1L-BiOBr/Al(100) interface by r2SCAN+rVV10 with HSE06 band edges (remark: this method failed a lab check: a barrier's change between two contacts, against spectra) → electron barrier -0.411 eV
tetragonal Al5CrSc [P4/mmm, No. 123] by r2SCAN + SOC → orbital moments (spins along c, Cr) -0.005 μB, orbital moments (spins along a, Cr) -0.005 μB